DFT (LDA) gives CaInI3 [R3m, rhombohedral] a hole effective mass mh* harmonically averaged over directions of 1.174 m0.